Computed values

## HfSn2, (0001) film, about 13 Å thick, with Sb for the outermost Sn
vdW-DF-C09 results
work function Φ: 4.16 eV

## Ti2Mo2CN (space group I-4m2), (100) surface, 8.5 Å film
PBE results
work function Φ: 3.87 eV

## tetragonal CoAl2 (space group I4/mmm), (001) slab, 4.1 Å film
PBEsol results
work function Φ: 3.87 eV

## tetragonal TiMoN (space group I-4m2), (100) slab, 4.2 Å film
LDA results
work function Φ: 4.08 eV